Computed values

| Crystal | Space group | Method | Result |
|---|---|---|---|
| hexagonal Ga3CoSr2 | P6_3/mmc | DFT (r2SCAN) | mean Bader charge (Sr) 1.26 e; mean Bader charge (Co) -0.46 e; mean Bader charge (Ga) -0.68 e |
| CsUI6 | R-3 | r2SCAN+U | mean Bader charge (Cs) 0.87 e; mean Bader charge (U) 2.02 e; mean Bader charge (I) -0.48 e |
| orthorhombic Fe14TiGe | Cmmm | DFT (r2SCAN) | mean Bader charge (Ti) 1.22 e; mean Bader charge (Fe) -0.05 e; mean Bader charge (Ge) -0.58 e |
| tetragonal Al2GaNi5 | I4/mmm | DFT (r2SCAN) | mean Bader charge (Ni) -0.84 e; mean Bader charge (Ga) 0.32 e; mean Bader charge (Al) 1.94 e |
| K4LiNp3O12 | I4/mmm | r2SCAN+U | mean Bader charge (K) 0.87 e; mean Bader charge (Li) 0.94 e; mean Bader charge (Np) 2.86 e; mean Bader charge (O) -1.08 e |
| monoclinic USr2Tl2S6 | C2/m | r2SCAN+rVV10 | mean Bader charge (Tl) 0.62 e; mean Bader charge (Sr) 1.53 e; mean Bader charge (U) 2.18 e; mean Bader charge (S) -1.08 e |
| Mg2Cu3Ge | R-3m | DFT (r2SCAN) | mean Bader charge (Mg) 1.58 e; mean Bader charge (Cu) -0.74 e; mean Bader charge (Ge) -0.93 e |
| KRhAs2O7 | P-1 | DFT (r2SCAN) | mean Bader charge (K) 0.89 e; mean Bader charge (Rh) 1.54 e; mean Bader charge (As) 2.77 e; mean Bader charge (O) -1.14 e |
| rhombohedral ordered PtGa0.25Al0.75 | R3 | DFT (r2SCAN) | mean Bader charge (Pt) -1.82 e; mean Bader charge (Ga) 0.78 e; mean Bader charge (Al) 2.16 e |
| hexagonal V2Cs3Cl9 | P6_3/mmc | r2SCAN+U+rVV10 | mean Bader charge (Cs) 0.88 e; mean Bader charge (V) 1.76 e; mean Bader charge (Cl) -0.68 e |
| monoclinic Mn3Te2Se2 | C2/m | DFT (r2SCAN) | mean Bader charge (Mn) 1.06 e; mean Bader charge (Te) -0.65 e; mean Bader charge (Se) -0.94 e |
| Cs3PdPb4 | Pmmn | DFT (r2SCAN) | mean Bader charge (Cs) 0.71 e; mean Bader charge (Pd) -0.67 e; mean Bader charge (Pb) -0.36 e |
| orthorhombic NpAuCsTe3 | Cmcm | r2SCAN+rVV10 | mean Bader charge (Cs) 0.77 e; mean Bader charge (Au) -0.39 e; mean Bader charge (Np) 1.70 e; mean Bader charge (Te) -0.69 e |
| tetragonal Ru12Hf4C3 | P4/mmm | DFT (r2SCAN) | mean Bader charge (Hf) 1.74 e; mean Bader charge (Ru) -0.33 e; mean Bader charge (C) -1.00 e |
| monoclinic TeSe2 | C2 | r2SCAN+rVV10 | mean Bader charge (Te) 0.39 e; mean Bader charge (Se) -0.19 e |
| orthorhombic Ga3La2 | Cmcm | DFT (r2SCAN) | mean Bader charge (La) 1.37 e; mean Bader charge (Ga) -0.91 e |
| rhombohedral TiLa3K3S8 | R-3m | r2SCAN+rVV10 | mean Bader charge (K) 0.81 e; mean Bader charge (La) 1.91 e; mean Bader charge (Ti) 1.93 e; mean Bader charge (S) -1.26 e |
| monoclinic Zr2HfS6 | C2/m | r2SCAN+rVV10 | mean Bader charge (Hf) 2.24 e; mean Bader charge (Zr) 2.19 e; mean Bader charge (S) -1.10 e |
| KCrO2 | P63/mmc | r2SCAN+U | mean Bader charge (K) 0.81 e; mean Bader charge (Cr) 1.82 e; mean Bader charge (O) -1.32 e |
| orthorhombic Al3Ru4Mn | Pmmm | DFT (r2SCAN) | mean Bader charge (Mn) 0.73 e; mean Bader charge (Ru) -1.71 e; mean Bader charge (Al) 2.03 e |
| hexagonal PbCuDy | P6_3mc | DFT (r2SCAN) | mean Bader charge (Dy) 1.52 e; mean Bader charge (Cu) -0.52 e; mean Bader charge (Pb) -1.00 e |
| orthorhombic AuPd2La6 | Immm | DFT (r2SCAN) | mean Bader charge (La) 0.89 e; mean Bader charge (Pd) -1.63 e; mean Bader charge (Au) -2.08 e |
| tetragonal Bi2GaLa7N2 | I4/mmm | r2SCAN+rVV10 | mean Bader charge (La) 1.28 e; mean Bader charge (Ga) -1.84 e; mean Bader charge (Bi) -1.74 e; mean Bader charge (N) -1.82 e |
| tetragonal Na7O2I2Cl | I4/mmm | DFT (r2SCAN) | mean Bader charge (Na) 0.85 e; mean Bader charge (O) -1.62 e; mean Bader charge (I) -0.88 e; mean Bader charge (Cl) -0.94 e |
| monoclinic AuPtF6 | C2/c | DFT (r2SCAN) | mean Bader charge (Pt) 2.03 e; mean Bader charge (Au) 1.23 e; mean Bader charge (F) -0.54 e |
| BaNb3O7N | Cm | DFT (r2SCAN) | mean Bader charge (Ba) 1.64 e; mean Bader charge (Nb) 2.76 e; mean Bader charge (O) -1.22 e; mean Bader charge (N) -1.38 e |
| orthorhombic Pt5PdMg4 | Pmmm | DFT (r2SCAN) | mean Bader charge (Mg) 1.62 e; mean Bader charge (Pd) -0.05 e; mean Bader charge (Pt) -1.29 e |
| monoclinic NaFr5I6 | C2/m | r2SCAN+rVV10 | mean Bader charge (Fr) 0.81 e; mean Bader charge (Na) 0.89 e; mean Bader charge (I) -0.83 e |
| hexagonal Mn2Ge | P-62m | DFT (r2SCAN) | mean Bader charge (Mn) 0.45 e; mean Bader charge (Ge) -0.89 e |
| tetragonal CoFeAcB2 | I-4m2 | DFT (r2SCAN) | mean Bader charge (Ac) 1.64 e; mean Bader charge (Fe) 0.02 e; mean Bader charge (Co) -0.18 e; mean Bader charge (B) -0.74 e |
| orthorhombic Ag2CsCl3 | Immm | r2SCAN+rVV10 | mean Bader charge (Cs) 0.87 e; mean Bader charge (Ag) 0.58 e; mean Bader charge (Cl) -0.68 e |
| tetragonal Au6BaSi2 | P4/mmm | DFT (r2SCAN) | mean Bader charge (Ba) 1.33 e; mean Bader charge (Au) -0.35 e; mean Bader charge (Si) 0.40 e |